Ge solute at the (11-22)[1-100] symmetrical tilt grain boundary in hcp Ru, Γ = 1/0.95 atoms/nm²
functional: RPBE
remark: only its sign in r2SCAN was checked against measurements
Rice-Wang change in work of separation per solute atom, solute at its most stable site on either fracture surface (negative if embrittling): -1.71 eV

substitutional Co at the Al site of the Σ5 (210)[001] symmetric tilt grain boundary in CsCl-type RuAl, Γ = 1/1.19 atoms/nm²
functional: RPBE
remark: not checked against measurements
Rice-Wang change in work of separation per solute atom, solute at its most stable site on either fracture surface (negative if embrittling): 0.07 eV